According to LDA (VWN), substitutional P on the N site (site 1 of 7) in Ta2Nb3V2N7 (space group P3m1, no. 156) (14.3% P-doped) has a calculated ε(lowest unoccupied) − ε(highest occupied) of 0.000 eV.
At the HSE06 level, the (110) face of Cs2MnCl6 (space group Fm-3m, no. 225) (3.6 Å slab) shows a surface energy per unit area of 0.12 J m-2.